Calculated properties

At the DFT (r2SCAN) level, the O_{i}-O_{i} complex in indium gallium zinc oxide (InGaZnO4) (P2/m) (cation-ordered supercell, global-minimum configuration found per charge state) (remark: not checked against measurements) shows a lowest principal value of the elastic dipole tensor for q = -2, EF = E_VBM (positive = expansive) of 9.4 eV, a second-largest principal value of the elastic dipole tensor Pij at q = -2 with the Fermi level at the valence band edge (positive sign for expansion) of 21.2 eV and a largest principal elastic dipole component, q = -2, Fermi level referenced to and set at the VBM (positive sign for lattice dilation) of 22.2 eV. At the hybrid DFT (HSE06) level, the Si_{Al}-V_{Al} complex in alpha-aluminum(III) oxide (R-3c) (ground-state configuration in each charge state) (remark: the supercell may bias an open shell's anisotropy; not checked against measurements) shows a lowest principal value of the elastic dipole tensor for q = -1, EF = E_VBM (positive = expansive) of -2.8 eV, a second-largest principal value of the elastic dipole tensor Pij at q = -1 with the Fermi level at the valence band edge (positive sign for expansion) of 0.0 eV and a largest principal elastic dipole component, q = -1, Fermi level referenced to and set at the VBM (positive sign for lattice dilation) of 2.4 eV. According to DD-r2SCAN, Ga on Si's site next to Ga on Si's site in diamond cubic Si (Fd-3m) (in its lowest form at each charge) (remark: the pair may not be bound) has a lowest principal value of the elastic dipole tensor for q = -2, EF = E_VBM (positive = expansive) of 3.3 eV, a second-largest principal value of the elastic dipole tensor Pij at q = -2 with the Fermi level at the valence band edge (positive sign for expansion) of 3.6 eV and a largest principal elastic dipole component, q = -2, Fermi level referenced to and set at the VBM (positive sign for lattice dilation) of 3.6 eV. According to RPBE, Si on Co's site next to a vacancy of Co in hcp Co (P63/mmc) (in the lowest form on its migration path) (remark: a rival form or path lies close; this method missed its lab check) has a P_min, lowest principal value of the elastic dipole tensor Pij (P > 0 for expansion) of -4.6 eV, an intermediate eigenvalue of the elastic dipole tensor (positive for lattice expansion) of -4.5 eV and a largest principal value of the elastic dipole tensor (positive for lattice expansion) of -3.0 eV. At the hybrid DFT (HSE06) level, As_{Al} in wurtzite aluminium nitride (P6_3mc) (ground-state configuration in each charge state) (remark: not checked against measurements) shows a lowest principal value of the elastic dipole tensor for q = -2, EF = E_VBM (positive = expansive) of 11.6 eV, a second-largest principal value of the elastic dipole tensor Pij at q = -2 with the Fermi level at the valence band edge (positive sign for expansion) of 19.9 eV and a largest principal elastic dipole component, q = -2, Fermi level referenced to and set at the VBM (positive sign for lattice dilation) of 26.3 eV. According to DFT (r2SCAN), Sb on Mo's site in alpha-MoSi2 (I4/mmm) (remark: not checked against measurements) has a P_min, lowest principal value of the elastic dipole tensor Pij (P > 0 for expansion) of 12.9 eV, an intermediate eigenvalue of the elastic dipole tensor (positive for lattice expansion) of 23.8 eV and a largest principal value of the elastic dipole tensor (positive for lattice expansion) of 23.8 eV. At the RPBE level, the Mg_{Rh}-V_{Rh} complex in face-centered cubic elemental rhodium (minimum-energy geometry along the jump path) (remark: the same calculation in PBEsol missed its lab check) shows a P_min, lowest principal value of the elastic dipole tensor Pij (P > 0 for expansion) of -4.8 eV, an intermediate eigenvalue of the elastic dipole tensor (positive for lattice expansion) of -3.4 eV and a largest principal value of the elastic dipole tensor (positive for lattice expansion) of -1.7 eV. According to DFT (r2SCAN), Te_{O} in monoclinic hafnium(IV) oxide (ground-state configuration in each charge state) (remark: not checked against measurements) has a lowest principal elastic dipole moment at charge 0 (positive sign: defect expands the lattice) of 6.4 eV, an intermediate eigenvalue of the elastic dipole tensor in charge state 0 (positive for lattice expansion) of 19.0 eV and a largest eigenvalue of the defect force-dipole tensor at charge 0 (positive when the defect expands the lattice) of 41.1 eV. At the DFT (r2SCAN) level, B on Si's site in α-quartz SiO2 (P3221) (in its lowest form at each charge) (remark: not checked against measurements) shows a lowest principal value of the elastic dipole tensor for q = -1, EF = E_VBM (positive = expansive) of -4.5 eV, a second-largest principal value of the elastic dipole tensor Pij at q = -1 with the Fermi level at the valence band edge (positive sign for expansion) of -4.3 eV and a largest principal elastic dipole component, q = -1, Fermi level referenced to and set at the VBM (positive sign for lattice dilation) of -1.3 eV. According to DD-r2SCAN, the C_{N}-V_{N} complex in c-boron nitride (ground-state configuration in each charge state) (remark: not checked against measurements) has a lowest principal elastic dipole moment at charge 0 (positive sign: defect expands the lattice) of 0.3 eV, an intermediate eigenvalue of the elastic dipole tensor in charge state 0 (positive for lattice expansion) of 1.5 eV and a largest eigenvalue of the defect force-dipole tensor at charge 0 (positive when the defect expands the lattice) of 4.9 eV. At the hybrid DFT (HSE06) level, Si_{C} in 4H-carborundum (P6_3mc) (ground-state configuration in each charge state) (remark: not checked against measurements) shows a lowest principal elastic dipole moment at charge 0 (positive sign: defect expands the lattice) of 22.4 eV, an intermediate eigenvalue of the elastic dipole tensor in charge state 0 (positive for lattice expansion) of 22.4 eV and a largest eigenvalue of the defect force-dipole tensor at charge 0 (positive when the defect expands the lattice) of 22.7 eV. According to DD-r2SCAN, Tc_{Si} in beta-trisilicon tetranitride (ground-state configuration in each charge state) (remark: the supercell may bias an open shell's anisotropy; not checked against measurements) has a lowest principal elastic dipole moment at charge 0 (positive sign: defect expands the lattice) of 6.3 eV, an intermediate eigenvalue of the elastic dipole tensor in charge state 0 (positive for lattice expansion) of 14.5 eV and a largest eigenvalue of the defect force-dipole tensor at charge 0 (positive when the defect expands the lattice) of 17.9 eV. At the hybrid DFT (HSE06) level, Os on In's site in bixbyite In2O3 (Ia-3) (in its lowest form at each charge) (remark: the supercell may bias an open shell's anisotropy; not checked against measurements) shows a lowest principal value of the elastic dipole tensor for q = +3, EF = E_VBM (positive = expansive) of -0.1 eV, a second-largest principal value of the elastic dipole tensor Pij at q = +3 with the Fermi level at the valence band edge (positive sign for expansion) of 0.0 eV and a largest principal elastic dipole component, q = +3, Fermi level referenced to and set at the VBM (positive sign for lattice dilation) of 1.9 eV. At the hybrid DFT (HSE06) level, the Ge_{C}-H_{i} complex in diamond (carbon) (ground-state configuration in each charge state) shows a lowest principal value of the elastic dipole tensor for q = +1, EF = E_VBM (positive = expansive) of 36.5 eV, a second-largest principal value of the elastic dipole tensor Pij at q = +1 with the Fermi level at the valence band edge (positive sign for expansion) of 37.1 eV and a largest principal elastic dipole component, q = +1, Fermi level referenced to and set at the VBM (positive sign for lattice dilation) of 56.4 eV. At the DD-r2SCAN level, W_{Zr} in m-zirconium(IV) oxide (ground-state configuration in each charge state) (remark: the supercell may bias an open shell's anisotropy; not checked against measurements) shows a lowest principal value of the elastic dipole tensor for q = +1, EF = E_VBM (positive = expansive) of -11.1 eV, a second-largest principal value of the elastic dipole tensor Pij at q = +1 with the Fermi level at the valence band edge (positive sign for expansion) of -6.1 eV and a largest principal elastic dipole component, q = +1, Fermi level referenced to and set at the VBM (positive sign for lattice dilation) of -3.7 eV. At the hybrid DFT (HSE06) level, a vacancy of Hf next to a vacancy of O in HfSiO4 (I41/amd) (in its lowest form at each charge) (remark: not checked against measurements) shows a lowest principal elastic dipole moment at charge 0 (positive sign: defect expands the lattice) of -3.7 eV, an intermediate eigenvalue of the elastic dipole tensor in charge state 0 (positive for lattice expansion) of 11.1 eV and a largest eigenvalue of the defect force-dipole tensor at charge 0 (positive when the defect expands the lattice) of 22.2 eV.